1. protolytic elimination of HF from TiHF3 + H2 to form TiH2F2 in the gas phase: ωB97X-D3(BJ) Ti–F bond distance (reacting bond, first reactant) 1.75 Å, Ti–F Mayer bond order in the first reactant (reacting bond) 0.98, Hirshfeld atomic charge on titanium in reactant 1 0.75 e, reacting H–H bond distance in reactant 2 0.76 Å, Mayer bond order of the reacting H–H bond in the second reactant 1.00